Simulation summary

Formula  Space group  System  Functional  Result
Ca₃PdSi₃  Cmcm, #63  -  r2SCAN  g(EF) 0.29 per eV per atom
C8H11ClN4S  P-1  -  r²SCAN+rVV10  conduction-band effective mass 9.60 m0
Y₂Pt₃ZnSi₄  P-4m2, #115  -  r2SCAN  number of electrons in occupied 4d states per Y atom 2.2; yttrium 4d band centre (filled states only, Fermi level at zero) -2.90 eV; number of electrons in occupied 5d states per Pt atom 9.0; platinum 5d band centre (filled states only, Fermi level at zero) -4.67 eV; number of electrons in occupied 3d states per Zn atom 9.9; zinc 3d band centre (filled states only, Fermi level at zero) -7.87 eV
NaCoZrSe₃  P2₁/m, #11  -  HSE06  calculated Eg (direct) 1.12 eV
Y2Pt9Al  Cmmm  -  r2SCAN  unscreened intraband plasma energy 4.11 eV; minimum unscreened plasma energy over polarizations 3.95 eV; Q_LSP (−ε′/ε″) at 633 nm 0.25; solar energy absorption of an opaque layer 36 %; visible transmittance T_vis at a film thickness of 10 nm 20 %; width of the photon-energy range with hyperbolic dispersion 0.00 eV
Mg₂PdBi  P4/mmm, #123  -  r2SCAN  Vzz(Mg) 0.63 ×10²¹ V/m²; η of the EFG at Mg 0.00; unsigned quadrupole coupling constant (QCC) of Mg 3.04 MHz; highest pure quadrupole resonance frequency of magnesium 0.912 MHz; Vzz(Pd) 3.64 ×10²¹ V/m²; η of the EFG at Pd 0.00
copper tungstate  P2₁/c, #14  -  r²SCAN shifted to the HSE06 gap  calculated E_onset − Eg 0.10 eV; direct absorption edge (α = 10 μm⁻¹) 2.60 eV; α_dir(589 nm) 0.00 per μm; ideal solar cell efficiency for a 0.5 μm thick absorber with direct absorption only 15.6 %
ZrTeSeS  P2₁/m, #11  -  r²SCAN+rVV10  atomic volume 24.5 Å³ per atom
Sn₅SbSe₇  Cmcm, #63  -  r²SCAN+rVV10  Drude plasma frequency 2.15 eV; vF,rms 3.57 ×10⁵ m/s; λ × ρ0 42.2 ×10⁻¹⁶ Ω m²; lowest Drude plasma frequency 1.78 eV; maximum plasma frequency 2.52 eV; electrical resistivity times electron mean free path (ρ·λ) for transport along the best axis 32.4 ×10⁻¹⁶ Ω m²
BiZrO₄  Cmmm, #65  -  r2SCAN  Zr–O nearest-neighbor distance 2.11 Å; Bi–O nearest-neighbor distance 2.21 Å
SrMg(SO₄)₂  R-3, #148  -  r2SCAN  in-plane (ab) hole effective mass 4.9 m0; hole effective mass along the c axis 20 m0
YMg₅Pt  Cmcm, #63  -  r2SCAN  imaginary part of the interband dielectric function at 3 eV 6.6; imaginary part of the interband dielectric function at 5 eV 3.3
NiGa2Al6  Immm  -  r2SCAN  real part of the relative permittivity at 633 nm 28; imaginary permittivity ε″ at 633 nm 22
Mo2B3  Cmcm  -  r2SCAN  imaginary part of the interband dielectric function at 0.5 eV 122; imaginary part of the interband dielectric function at 0.75 eV 64; imaginary part of the interband dielectric function at 1 eV 52; imaginary part of the interband dielectric function at 1.25 eV 52; imaginary part of the interband dielectric function at 1.5 eV 37; imaginary part of the interband dielectric function at 2 eV 22
Sc₃Al₂  P4₂/mnm, #136  -  r2SCAN  logarithmic volume derivative of the magnetic moment 0.38; bulk modulus (K) 76.5 GPa
TlCeNiSe₃  P2₁/m, #11  -  r²SCAN+rVV10  average volume of thallium atoms by Bader partitioning 30.1 Å3; average volume of cerium atoms by Bader partitioning 20.2 Å3; average volume of nickel atoms by Bader partitioning 13.6 Å3; average volume of selenium atoms by Bader partitioning 32.8 Å3
Au2SnTe3  P-3m1  119Sn Mössbauer spectrum  r²SCAN+rVV10  Sn Mössbauer shift δ (w.r.t. CaSnO₃ or SnO₂) 2.78 mm/s; quadrupolar splitting for Sn 0.15 mm/s; Vzz(Sn) -1.86 ×10²¹ V/m²; η of the EFG at Sn 0.00
YScPtGa  Amm2, #38  -  r2SCAN  ⟨q_Bader⟩(Y) 1.62 e; ⟨q_Bader⟩(Sc) 1.60 e; ⟨q_Bader⟩(Pt) -2.05 e; ⟨q_Bader⟩(Ga) -1.16 e
Ba₂Sr₂Pd  P4/mmm, #123  -  r2SCAN  Sr–Pd nearest-neighbor distance 3.10 Å; Ba–Pd nearest-neighbor distance 3.18 Å; Ba–Sr nearest-neighbor distance 4.44 Å
NbMnFeSn  F-43m, #216  -  r2SCAN  Nb 4d PDOS at EF (states/eV/Nb atom) 0.36; Mn 3d PDOS at EF (states/eV/Mn atom) 0.48; Fe 3d PDOS at EF (states/eV/Fe atom) 0.47; Sn 5s PDOS at EF (states/eV/Sn atom) 0.008; Sn 5p PDOS at EF (states/eV/Sn atom) 0.084
BiCdFeO₄  Cmcm, #63  -  r²SCAN+U  conduction-band effective mass 1.90 m0
Y₂Rh₅P₂  P4/mmm, #123  -  r2SCAN  ⟨q_Bader⟩(Y) 1.78 e; ⟨q_Bader⟩(Rh) -0.60 e; ⟨q_Bader⟩(P) -0.29 e
ReIr₃  P6₃/mmc, #194  -  r2SCAN  imaginary part of the interband dielectric function at 0.5 eV 129; imaginary part of the interband dielectric function at 0.75 eV 78; imaginary part of the interband dielectric function at 1 eV 49; imaginary part of the interband dielectric function at 1.25 eV 34; imaginary part of the interband dielectric function at 1.5 eV 30; imaginary part of the interband dielectric function at 2 eV 29
Ca₂PtPuO₆  C2/m, #12  -  r2SCAN  conduction-band effective mass 14.00 m0
SrLaNiTaO6  F-43m  -  r²SCAN+U shifted to the HSE06 gap  direct absorption edge (α = 10 μm⁻¹) 5.68 eV; α_dir(589 nm) 0.00 per μm; ideal solar cell efficiency for a 0.5 μm thick absorber with direct absorption only 0.0 %
Rb₃CuSe₂  R-3c, #167  -  HSE06  calculated energy band gap 2.85 eV
MgZr5Sb3  P63/mcm  -  r2SCAN  imaginary part of the interband dielectric function at 3 eV 13; imaginary part of the interband dielectric function at 5 eV 12
Rb₂LaPrO₄  P2/m, #10  -  r2SCAN  E_f -2.79 eV per atom
Ti₇Rh₄Ir₂B₈  Pm, #6  -  r2SCAN  atomic volume 11.1 Å³ per atom
YNiSn  Pnma, #62  -  r2SCAN  CIELAB lightness L* 72; CIE a* 3; colour coordinate b* 1; C* 3
ZnNi2O4  P1  -  r²SCAN+U  E_f -1.20 eV per atom
BiMgF₅  P2₁/c, #14  -  r2SCAN  atomic volume 14.0 Å³ per atom